Calculated properties

When a C atom occupying a Pb lattice site (C_Pb) in rock-salt PbSe is calculated with r²SCAN+rVV10 with HSE06 band edges (remark: a further charge may be stable; this method missed its lab check), the maximum stable charge state, q_max is 2 e.